[r²SCAN+rVV10 with HSE06 band edges] K2AuP (space group Cmcm), Tm atom occupying an Au lattice site (TmAu): N_unpaired (excluding 4f, q = +2) = 0.00, N_unpaired (excluding 4f, q = +1) = 1, N_unpaired (excluding 4f, q = 0) = 0.00
[PBE0] ordered Hf0.5Zr0.5O2 (space group Pc), complex of a Si atom occupying a Hf lattice site and an Al atom occupying a Zr lattice site (SiHf–AlZr), ordered alloy (remark: some electrons of Al_Zr–Si_Hf(-2) may be the host's own): E_bind for Al_Zr′ + Si_Hf′ -> (Al_Zr-Si_Hf)′′ (positive if bound) = 0.24 eV